With B2GP-PLYP-D3(BJ)//ωB97X-D3(BJ), we obtain for electron-impact dissociative attachment of Ge(O)H gas forming GeO and H⁻ (remark: not checked against measurements) a 0 K thermochemical threshold energy of -0.10 eV.
With B2GP-PLYP-D3(BJ)//ωB97X-D3(BJ), we obtain for the gas-phase DEA reaction HN₃ + e⁻ → NNN⁻ + H (parent molecule: hydrazoic acid) (remark: not checked against measurements) a 0 K thermochemical threshold energy of 1.03 eV.
With ωB97M-V//ωB97X-D3(BJ), we obtain for the gas-phase ion-pair formation e⁻ + MnCl(CO)4 → Mn(CO)4⁺ + Cl⁻ + e⁻ (remark: not checked against measurements; far from the other functionals; a ground state's spin is unsure) a 0 K thermochemical threshold energy of 6.92 eV.
With r2SCAN-D4//ωB97X-D3(BJ), we obtain for the gas-phase ion-pair formation e⁻ + RuEt(CO) → Ru(CO)⁻ + C2H5⁺ + e⁻ (remark: not checked against measurements) a 0 K thermochemical threshold energy of 9.46 eV.
Calculations on the gas-phase dissociative electron attachment e⁻ + BH(NHMe)2 → B(NHMe)2 + H⁻ with B2GP-PLYP-D3(BJ)//ωB97X-D3(BJ) (remark: not checked against measurements) yield a 0 K thermochemical threshold energy of 4.00 eV.
Calculations on the gas-phase electron-impact dissociative ionization e + Ru(CO)₃(NH₃) → Ru(CO)₃⁺ + NH₃ + 2e with r2SCAN-D4//ωB97X-D3(BJ) (remark: not checked against measurements) yield a 0 K thermochemical threshold energy of 9.18 eV.
Calculations on the gas-phase ion-pair formation e⁻ + AlMe2(OH2) → AlMe2⁻ + H2O⁺ + e⁻ with ωB97M-V//ωB97X-D3(BJ) (remark: not checked against measurements) yield a 0 K thermochemical threshold energy of 12.05 eV.
With r2SCAN-D4//ωB97X-D3(BJ), we obtain for dissociative attachment of a free electron to an isolated PtBr molecule to form Pt⁻ and Br (remark: not checked against measurements; includes a large, rough spin-orbit shift) a 0 K thermochemical threshold energy of 0.91 eV.
With B2GP-PLYP-D3(BJ)//ωB97X-D3(BJ), we obtain for the gas-phase dissociative ionization e⁻ + Ni(MeCp)(allyl) → Ni(MeCp) + allyl⁺ + 2 e⁻ (remark: not checked against measurements) a 0 K thermochemical threshold energy of 11.44 eV.
With ωB97M-V//ωB97X-D3(BJ), we obtain for the gas-phase ion-pair formation e⁻ + Rh(Me-amd)(cod) → Rh(Me-amd)⁻ + cod⁺ + e⁻ (Me-amd: N,N'-dimethylacetamidinato, cod: 1,5-cyclooctadiene) (remark: not checked against measurements; a ground state's spin is unsure) a 0 K thermochemical threshold energy of 11.81 eV.
With CCSD(T)//ωB97X-D3(BJ), we obtain for electron-impact ion-pair formation from gas-phase BOCl₂ giving BOCl⁺ and Cl⁻ (remark: not checked against measurements) a 0 K thermochemical threshold energy of 9.94 eV.
Calculations on the gas-phase dissociative ionization e⁻ + InMe(NHtBu) → In(NHtBu)⁺ + CH3 + 2 e⁻ with B2GP-PLYP-D3(BJ)//ωB97X-D3(BJ) (remark: not checked against measurements) yield a 0 K thermochemical threshold energy of 7.83 eV.
Calculations on electron-impact ion-pair formation from gas-phase GeFCl giving GeCl⁺ and F⁻ with ωB97M-V//ωB97X-D3(BJ) (remark: not checked against measurements) yield a 0 K thermochemical threshold energy of 9.41 eV.
Calculations on the gas-phase dissociative electron attachment e⁻ + TaCl3(OtBu) → TaCl2(OtBu)⁻ + Cl with PBE0-D3(BJ)//ωB97X-D3(BJ) (remark: not checked against measurements) yield a 0 K thermochemical threshold energy of 3.67 eV.
With PBE0-D3(BJ)//ωB97X-D3(BJ), we obtain for the gas-phase dissociative electron attachment e⁻ + Ir(EtCp)(C2H4)2 → Ir(C2H4)2⁻ + EtCp (remark: not checked against measurements) a 0 K thermochemical threshold energy of 2.99 eV.
With PBE0-D3(BJ)//ωB97X-D3(BJ), we obtain for electron-impact dissociative attachment of WCl₅(AsH₃) gas forming WCl₄(AsH₃) and Cl⁻ (remark: not checked against measurements) a 0 K thermochemical threshold energy of -0.85 eV.